Simulation summary

| crystal | space group | method | result |
|---|---|---|---|
| trigonal Rh$_{2}$Pt | P$\bar{3}$m1, no. 164 | r2SCAN | interband contribution to ε$_{2}$ at 0.5 eV 185; interband contribution to ε$_{2}$ at 0.75 eV 90; interband contribution to ε$_{2}$ at 1 eV 62; interband contribution to ε$_{2}$ at 1.25 eV 50; interband contribution to ε$_{2}$ at 1.5 eV 37; interband contribution to ε$_{2}$ at 2 eV 28 |
| La2Ir4CuSn3 | P-4m2 | r2SCAN | interband contribution to ε$_{2}$ at 3 eV 12; interband contribution to ε$_{2}$ at 5 eV 8.1 |
| tetragonal HfTiZn$_{2}$ | P4/mmm, no. 123 | r2SCAN | interband contribution to ε$_{2}$ at 3 eV 14; interband contribution to ε$_{2}$ at 5 eV 6.9 |
| BaPd2SnAs | I4/mmm | r2SCAN | interband contribution to ε$_{2}$ at 3 eV 5.6; interband contribution to ε$_{2}$ at 5 eV 6.3 |
| tetragonal EuIr$_{2}$Si$_{2}$ | I4/mmm, no. 139 | r2SCAN | interband contribution to ε$_{2}$ at 3 eV 9.0; interband contribution to ε$_{2}$ at 5 eV 7.2 |
| cubic CrMnIrGa | F$\bar{4}$3m, no. 216 | r2SCAN | interband contribution to ε$_{2}$ at 3 eV 15; interband contribution to ε$_{2}$ at 5 eV 10 |
| orthorhombic LaMgAuAl$_{2}$ | Imm2, no. 44 | r2SCAN | interband contribution to ε$_{2}$ at 0.5 eV 46; interband contribution to ε$_{2}$ at 0.75 eV 41; interband contribution to ε$_{2}$ at 1 eV 29; interband contribution to ε$_{2}$ at 1.25 eV 23; interband contribution to ε$_{2}$ at 1.5 eV 27; interband contribution to ε$_{2}$ at 2 eV 20 |
| orthorhombic Nb$_{6}$WMo | Amm2, no. 38 | r2SCAN | interband contribution to ε$_{2}$ at 3 eV 20; interband contribution to ε$_{2}$ at 5 eV 22 |
| orthorhombic Pt$_{5}$Al$_{2}$Ge | Pbam, no. 55 | r2SCAN | interband contribution to ε$_{2}$ at 3 eV 14; interband contribution to ε$_{2}$ at 5 eV 7.7 |
| rhombohedral HfNi$_{4}$Al$_{3}$ | R$\bar{3}$m, no. 166 | r2SCAN | interband contribution to ε$_{2}$ at 0.5 eV 47; interband contribution to ε$_{2}$ at 0.75 eV 34; interband contribution to ε$_{2}$ at 1 eV 25; interband contribution to ε$_{2}$ at 1.25 eV 18; interband contribution to ε$_{2}$ at 1.5 eV 17; interband contribution to ε$_{2}$ at 2 eV 14 |
| BaAsTeO6 | P312 | r2SCAN | interband contribution to ε$_{2}$ at 3 eV 0.22; interband contribution to ε$_{2}$ at 5 eV 0.97 |
| Cu2ZnGeTe4 | I-42m | r2SCAN+rVV10 | interband contribution to ε$_{2}$ at 3 eV 9.4; interband contribution to ε$_{2}$ at 5 eV 9.7 |